Computed values

formula & system & functional & remark & 1σ width of the In 3d core-level shift (CLS) distribution for the 9 sites where that species is In [eV] & 1σ width of the Zn 2p core-level shift (CLS) distribution for the 18 sites where that species is Zn [eV] \\
\hline
amorphous In-Ga-Zn-O (In:Ga:Zn = 5:1:6) & nearest metal to an H on metal at interstitial H (charge -1) & r2SCAN ΔSCF & not checked against measurements; a learned potential made the glass; some sites include a lasting rearrangement of the glass; most sites probably have a lower form & 0.20 & 0.24 \\